First-principles data

corundum (Al2O3), complex formed by a Si atom occupying an Al lattice site and a Ge atom occupying an Al lattice site (Si_Al–Ge_Al), charge +1, spin 1/2, about C1 symmetry, nucleus: Ge with 5 O at 1.87 to 2.14 Å, part of the defect and with the most spin by PBEsol on HSE06 geometries (remark: this charge is never the stable one) → quadrupole coupling eQVzz/h of ⁷³Ge -17.5 MHz, net spin on the atom (in its Voronoi cell) 0.369 electrons
amorphous In-Ga-Zn-O (In:Ga:Zn = 2:1:2), O atom (bonded to 2 In and 1 Zn; 3.06 Å from the defect) at an O vacancy (charge +2; the missing O was bonded to 2 In, 1 Ga and 1 Zn; nearest metals Ga at 1.6 Å, Zn at 1.9 Å, In at 2.5 Å, In at 2.7 Å and In at 3.3 Å) by LAK on r2SCAN geometries (remark: such values missed their lab check; a learned potential made the glass; includes a lasting rearrangement of the glass) → quadrupole coupling C_Q of ¹⁷O 4.81 MHz
surface step Ir(acac)3* → Ir(CH3C(O)CC(CH3)O)(acac)2* + H* on a slab of Ir(111) carrying 3.7 preadsorbed CH3 per nm², 1.61 nm² cell, acac: acetylacetonate by harmonic transition-state theory on r2SCAN+rVV10//rev-vdW-DF2 (remark: the same calculation in rev-vdW-DF2 missed its lab check on clean surfaces' barriers; any barrier to entering the layer is left out; may be too fast, as any rise to the separated fragments isn't counted) → log10 of the reaction probability per collision from the gas (300 °C, if the layer doesn't block it) 0.0
Ti in place of Ru at the Σ = 7 (321) symmetric tilt grain boundary (tilt axis [-111]) in CsCl-type RuAl, 1.00 nm² per solute atom by RPBE (remark: not checked against measurements) → Rice-Wang change in the work of separation per solute atom (negative if embrittling) (solute at its most stable site on either fracture surface) -0.18 eV
aqueous-phase H2O2 oxidation of the Si(OH)3-SiH2OH cluster model of Si at its Si-Si bond, 3 additional explicit water molecules, 1 M etchant, stepwise oxidation, alternative to the lowest pathway found by DLPNO-CCSD(T)/CBS//B3LYP-D4 plus ωB97M-V/SMD solvation (remark: this method missed its lab check) → Gibbs energy barrier at 25 °C (largest rise from the reactants or any minimum reached first) 100.1 kJ/mol
Ta-O bond breaking by Cl⁻(aq) in Ta2O5 modeled as a TaO(OH)2-OTaO(OH)2 cluster, 3 additional explicit waters, etchant concentration 1 mol/L, via initial coordination of the entering group to the metal by ωB97M-V/SMD//B3LYP-D4 (remark: this method missed its lab check; includes the metal's uptake of water; the metal may hold too few waters; forms with a further bridge, which can be much lower, were left out) → Gibbs energy of the product complex relative to the separated reactants (25 °C) -39.1 kJ/mol
clean tantalum (110) surface, reaction SiH2Cl* → SiH2* + Cl* (further dissociation; following SiH2Cl2 → SiH2Cl* + Cl*; the grafted Si is bonded to three Ta of the surface), surface cell area 1.23 nm² by r2SCAN+rVV10 → Si-Cl distance at the transition state (a bond that the reaction breaks) 2.13 Å, lower bound on the transition state's imaginary frequency 202 cm-1
CdTe, complex formed by a H interstitial and a Cd vacancy (H_i–V_Cd), -1 charge state, C_3v configuration by PBEsol at r2SCAN's lattice → bond length H-Te (at the defect, 64-site cell, one k-point) 1.688 Å
4H-SiC slab with SiO2-covered polar surfaces, C atom (bonded to 1 C at 1.66 Å and 3 Si at 1.91 to 1.94 Å; bonded to the added C; 6.4 Å into the 4H-SiC from the interface at the Si face (0001) of 4H-SiC) at C on Si's site (charge 0; 5.8 Å into the 4H-SiC from the interface at the Si face (0001) of 4H-SiC) in a stack by PBEsol ΔSCF on HSE06 geometries (remark: atoms' shifts narrowly missed their lab check; one small model of the interface) → core-level C 1s binding-energy shift (relative to the mean line inside the 4H-SiC without the defect) 0.59 eV, initial-state part of the C 1s shift (relative to the mean line inside the 4H-SiC without the defect) 0.70 eV, final-state (screening) part of the C 1s shift (relative to the mean line inside the 4H-SiC without the defect) -0.11 eV
reaction Ni(dmap)2* → Ni(dmap)* + dmap* on Al/Ni-terminated NiAl(110) precovered with 1.2 dmap per nm², 1.64 nm² cell, dmap: 1-dimethylamino-2-propoxide by harmonic transition-state theory on RPBE//rev-vdW-DF2 (remark: the layer has a lower arrangement that the search missed; the search may have missed a lower arrangement of the layer; may be too fast, as any rise to the separated fragments isn't counted; DFT didn't follow the whole path; the reactant is unbound in this method, so this means little) → log10 of the forward rate constant in s⁻¹ (200 °C) 13.0, log10 of the forward rate constant in s⁻¹ (300 °C) 13.1, log10 of the forward rate constant in s⁻¹ (400 °C) 13.1
Ni2Al3 (P-3m1), randomly placed C atoms on Ni sites, 6.0 per 100 lattice sites, or 15% of the Ni sites by PBEsol (remark: many defects may have changed form on relaxing; a cell changed shape, which a film might not allow) → typical distance from C to the nearest C 3.20 Å, typical distance from C to the nearest Ni 3.24 Å, typical distance from C to the nearest Al 2.01 Å, typical distance from Ni to the nearest Ni 2.65 Å, typical distance from Ni to the nearest Al 2.38 Å, typical distance from Al to the nearest Al 2.69 Å
ZrN (#225), indium impurity atoms dissolved, chemical potentials bounded by the elemental phases or spontaneous vacancy formation, competing compounds not considered by optB86b-vdW on r2SCAN geometries (remark: the same calculation in r2SCAN missed its lab check) → equilibrium activation energy of diffusion by N vacancies, from its most stable site (Zr-rich) 4.84 eV, equilibrium activation energy of diffusion by N vacancies, from its most stable site (N-rich) 13.29 eV
bare monoclinic HfO2(-111), one impact of a neutral 25 eV Kr atom, incident along the normal, aimed at a point 0.1 Å from the highest Hf atom, on a line that passes 1.69 Å from O at the top and 0.10 Å from Hf 0.9 Å below the top, slab at 0 K, depths below the host's highest atom, negative above it by r2SCAN molecular dynamics (remark: the total energy wasn't well conserved; one trajectory, not a mean) → gain in potential energy (at 58.7 fs) 5.48 eV, gain in potential energy (at 76.7 fs) 7.16 eV, gain in potential energy (at 94.4 fs) 11.00 eV, gain in potential energy (at 112.7 fs) 12.80 eV, gain in potential energy (at 155.2 fs) 13.83 eV, gain in potential energy (at 615.7 fs) 5.59 eV
Al-site-doped AlP (F-43m) with 3.8×10²⁰ Sn atoms per cm³ (1.56% of that sublattice), periodically doped with neutral impurities, r2SCAN cell parameters from before doping, excluding SOC by HSE06 on r2SCAN geometries (remark: this method missed its lab check) → optical effective mass (undoped host with as many electrons in rigid bands) 0.375 m_e, unscreened plasma energy (undoped host with as many electrons in rigid bands) 1.18 eV
gaseous CClBr3, name: tribromochloromethane by binary-encounter-Bethe (BEB) theory on G0W0 levels//ωB97X-D3(BJ) (remark: not checked against measurements) → total electron-impact ionization cross section at 100 eV 16.7 Å², total electron-impact ionization cross section at 200 eV 12.6 Å², total electron-impact ionization cross section at 500 eV 7.08 Å², total electron-impact ionization cross section at 1000 eV 4.22 Å²
gas-phase abstraction from RuF5 by CH3 to form RuF4 and CH3F by ωB97X-D3(BJ) → Ru-F distance (reacting bond in the first reactant) 1.83 Å, Ru-F Mayer bond order (reacting bond in the first reactant) 0.89, Hirshfeld charge on the Ru in the first reactant 1.02 e